First-principles data

crystal; space group; system; theory; remark; result
Ir2PbB2; I4/mmm; on the lattice of Ir2GaB2; SCAN; -; theoretical band gap 0.0 eV
pyrochlore scandium disilicate; Fd-3m, No. 227; shear strain of +4.5% between the [001] and [110] directions; r2SCAN meta-GGA; -; "mean distance to the nearest neighbour 1.831 Å; shortest distance from O to its first shell of neighbours 1.742 Å; longest distance from O to its first shell of neighbours 2.027 Å"
W2NiPt; Pmmm, No. 47; -; mBEEF; -; theoretical band gap 0.0 eV
PtPdPb4; P4/mmm; -; r2SCAN meta-GGA; -; "density 12.20 g/cm³; mean distance to the nearest neighbour 2.923 Å; lattice constant a 4.779 Å; lattice constant c 6.739 Å; mean distance from the Pb site to its 4 nearest neighbours 2.924 Å"
MgHgGe2P4; I-4, No. 82; -; MS-PBEl; -; hole mass (harmonic mean over directions) 0.272 m_e
Fe2Co7; P-31m, No. 162; -; r2SCAN meta-GGA; -; net moment 2.0 μB per atom
Ba2GdReO6; Fm-3m; -; PBE+U; -; net moment 0.9 μB per atom
NbPt5Pd2; I4/mmm, No. 139; -; PET-OMAD-S (machine-learned potential); without LO-TO splitting; top optical phonon 205 cm⁻¹
germanium ditelluride (GeTe2); P4_12_12, No. 92; -; HSE06 hybrid DFT; -; "density 5.156 g/cm³; mean distance to the nearest neighbour 2.579 Å; lattice constant a 6.674 Å; lattice constant c 9.483 Å; mean distance from the Te site to its 2 nearest neighbours 2.602 Å"
TiOsFeAl; F-43m; -; GGA-PBEsol; -; volume 13 Å³ per atom
ZrNi2As2; I4/mmm, No. 139; -; AM05; -; volume 15 Å³ per atom
MgZn4Se2Te3; R3m, No. 160; -; r2SCAN meta-GGA; -; mean electron mass 0.14 electron masses
Ti2Nb7; C2/m, No. 12; at 2 GPa; GGA-PBEsol; -; "density of states within about 0.2 eV of the Fermi level 1.512 states/eV per atom; shear modulus (Hill average) 35.83 GPa; Young's modulus (Hill average) 100.5 GPa; Poisson's ratio (Hill average) 0.403; longitudinal speed of sound in a polycrystal 5.219 km/s; transverse speed of sound in a polycrystal 2.108 km/s"
CeCo2Ga2; I4/mmm, No. 139; -; GGA-PBEsol; -; lowest optical phonon at the zone centre (negative if imaginary) 84.07 cm⁻¹
Pt2CuAl; Pmmm, No. 47; -; r2SCAN+D3(BJ)-ATM; -; volume 14 Å³ per atom
IrRhNiAg; Cmm2; -; PBEsol+DMFT; -; theoretical band gap 0.0 eV
MgZnBiSbN4; Pc; +1% biaxial strain in the (001) plane; r2SCAN meta-GGA; -; "median energy of the optical transitions 4.766 eV; energy relative to the unstrained cell 0.549 meV/atom; mean in-plane stress, positive in tension 0.720 GPa"
Ru6CoNi; Pm-3, No. 200; -; SevenNet-l3i5 (machine-learned potential); -; lowest optical phonon at the zone centre (negative if imaginary) -45.24 cm⁻¹
Hg4Zn4Se7Te; P3m1; -; r2SCAN0; -; theoretical band gap 0.6 eV
BaCa5ZrO8; Immm, No. 71; -; MACE-MPA-0 (machine-learned potential); -; "shear modulus (Hill average) 55.99 GPa; Young's modulus (Hill average) 139.2 GPa; Poisson's ratio (Hill average) 0.243; longitudinal speed of sound in a polycrystal 6.552 km/s; transverse speed of sound in a polycrystal 3.817 km/s; elastic Debye temperature 499.8 K"
FeN3O3Br; P63mc; at 1 GPa; vdW-DF-C09; doubtful; mean electron mass 5.86 electron masses
SnZr3Se6Te2; P3m1, No. 156; at 4.5 GPa; r2SCAN+rVV10; -; "lattice constant a 3.768 Å; lattice constant c 24.02 Å; density 6.306 g/cm³; mean distance to the nearest neighbour 2.706 Å; mean distance from the Sn site to its 6 nearest neighbours 2.775 Å"
Ba3As2P; P-62m, No. 189; -; B3PW91; -; theoretical band gap 1.4 eV
Ti2Zn3Rh3; R-3m, No. 166; -; r2SCAN meta-GGA; -; theoretical band gap 0.0 eV
VWFe; P4/nmm, No. 129; -; MACE-MPA-0 (machine-learned potential); without LO-TO splitting; top optical phonon 256 cm⁻¹
CsCd4Bi3; P4/mmm, No. 123; -; PET-OMat-S (machine-learned potential); -; volume 36 Å³ per atom
1T-PtSe2; P-3m1; +2.25% shear strain between [1-100] and [11-20]; HSE06+D3(BJ); -; density of states within about 0.2 eV of the Fermi level 0.066 states/eV per atom
MgMnCuPt; F-43m, No. 216; -; MACE-MPA-0 (machine-learned potential); not the ground state; volume 15 Å³ per atom
Al2CS; P-4m2, No. 115; -; rVV10; -; mean electron mass 0.28 electron masses
MgMnSe2; P4/mmm, No. 123; at 10 GPa; MACE-MPA-0 (machine-learned potential); not the ground state; volume 18 Å³ per atom
MgC4O4; I4_1/amd, No. 141; -; MACE-MPA-0 (machine-learned potential); without LO-TO splitting; top optical phonon 2239 cm⁻¹
MnFe3Ge4; R3, No. 146; same cell size and shape as MnFe3Si4; r2SCAN meta-GGA; -; net moment 0.6 μB per atom